Computed values

r2SCAN meta-GGA gives monoclinic MnAu₆Ag₂ (C2/m, no. 12) (-1.2% (100) biaxial strain) a DOS within ~0.2 eV of EF of 0.267 states/eV per atom, a degree of spin polarisation around EF of 3.91 %, a largest on-site spin moment of 4.392 μ_B, a total energy per atom referenced to zero strain of 2.438 meV per atom and an average of the two in-plane principal stresses (tension taken as positive) of -1.877 GPa.
optB86b-vdW gives tetragonal Ba₂TaGeO₆ (P4/mmm, no. 123) (lattice parameters set to Ba₂TaSnO₆ values) a DOS within ~0.2 eV of EF of 0.083 states/eV per atom.
HSE06 hybrid DFT predicts that ZrTi2N (Cmmm) has a DOS within ~0.2 eV of EF of 0.267 states/eV per atom and a mean Fermi velocity ⟨vF⟩ of 5.641 10⁵ m/s.
DFT (PBEsol) gives orthorhombic Co₂Pd₆Ni (Fmmm, no. 69) (+0.75% (001) biaxial strain) a DOS within ~0.2 eV of EF of 1.054 states/eV per atom, a degree of spin polarisation around EF of -65.55 %, a largest on-site spin moment of 2.030 μ_B, a total energy per atom referenced to zero strain of 1.127 meV per atom and an average of the two in-plane principal stresses (tension taken as positive) of 1.766 GPa.
r2SCAN meta-GGA gives rhombohedral W₂CoAl₃ (R3̄m, no. 166) (-1.5% (0001) biaxial strain) a DOS within ~0.2 eV of EF of 0.275 states/eV per atom, a total energy per atom referenced to zero strain of 9.091 meV per atom and an average of the two in-plane principal stresses (tension taken as positive) of -7.157 GPa.
DFT (PBEsol) predicts that monoclinic Na₃BiSe₄ (C2/m, no. 12) (lattice parameters set to Ag₃BiSe₄ values) has a DOS within ~0.2 eV of EF of 0.857 states/eV per atom.
vdW-DF-C09 predicts that Ge4SSeTe2 (I-42m) has a DOS within ~0.2 eV of EF of 0.387 states/eV per atom.
DFT-LDA predicts that Mn2CoGe (P4/mmm) has a DOS within ~0.2 eV of EF of 0.864 states/eV per atom, a mean Fermi velocity ⟨vF⟩ of 2.154 10⁵ m/s, a degree of spin polarisation around EF of -17.31 % and a largest on-site spin moment of 2.494 μ_B.
optB88-vdW gives monoclinic PtPdNi₂SiGe₃ (Pm, no. 6) (under uniaxial strain of -0.8% in the [001] direction) a DOS within ~0.2 eV of EF of 0.343 states/eV per atom, a total energy per atom referenced to zero strain of 0.273 meV per atom and a stress along the uniaxial loading direction (positive for tension) of -0.889 GPa.
HSE06 hybrid DFT gives ScBi2S4 (R-3m) (on the lattice of ScBi2Se4) (remark: doubtful: a control may not isolate what it is meant to, or may not be quite as described) a DOS within ~0.2 eV of EF of 0.621 states/eV per atom.
r2SCAN meta-GGA predicts that tetragonal FeRuPt₄Ni₄ (P4mm, no. 99) has a DOS within ~0.2 eV of EF of 0.947 states/eV per atom, a degree of spin polarisation around EF of -38.79 % and a largest on-site spin moment of 3.175 μ_B.
r2SCAN meta-GGA predicts that tetragonal FeNi₄Zn₃ (P4/mmm, no. 123) ((001)-plane biaxial strain: +2%, cell clamped out of plane) has a DOS within ~0.2 eV of EF of 0.491 states/eV per atom, a degree of spin polarisation around EF of -36.94 % and a largest on-site spin moment of 3.113 μ_B.
AM05 predicts that orthorhombic VB (Pnma, no. 62) (lattice parameters set to MnB values) has a DOS within ~0.2 eV of EF of 0.227 states/eV per atom.
DFT (PBEsol) predicts that trigonal SrFe₂Se₆ (P3̄1m, no. 162) (remark: doubtful: the cell's symmetry or starting geometry may have kept it from a lower structure) has a DOS within ~0.2 eV of EF of 0.776 states/eV per atom, a degree of spin polarisation around EF of 9.86 % and a largest on-site spin moment of 0.806 μ_B.
optPBE-vdW gives Ti2Se (P63/mmc) a DOS within ~0.2 eV of EF of 0.712 states/eV per atom.
LDA (VWN) gives LaC2 (Fm-3m) (on the lattice of LaN2) a DOS within ~0.2 eV of EF of 0.890 states/eV per atom and a mean Fermi velocity ⟨vF⟩ of 5.064 10⁵ m/s.